ωB97M-V//ωB97X-D3(BJ) run on the gas-phase dissociative ionization e⁻ + Mo(NMe2)3 → Mo(NMe2)2⁺ + NMe2 + 2 e⁻ (remark: not checked against measurements) finished: thermodynamic threshold energy at 0 K = 8.98 eV
B2GP-PLYP-D3(BJ)//ωB97X-D3(BJ) run on dissociative (e,2e) reaction of gas-phase SiHBr3 leading to neutral SiBr3 and the H⁺ ion (remark: not checked against measurements) finished: thermodynamic threshold energy at 0 K = 17.20 eV
ωB97M-V//ωB97X-D3(BJ) run on dissociative attachment of a free electron to GeF3 (gas phase, products GeF2⁻ and F) (remark: not checked against measurements) finished: thermodynamic threshold energy at 0 K = 2.06 eV
r²SCAN-D4//ωB97X-D3(BJ) run on dipolar dissociation (DD) channel e + C4F10 → F⁻ + [CF3CFCF2CF3]⁺ + e (gas phase, rearranged cation), parent molecule: decafluorobutane (remark: not checked against measurements) finished: thermodynamic threshold energy at 0 K = 10.95 eV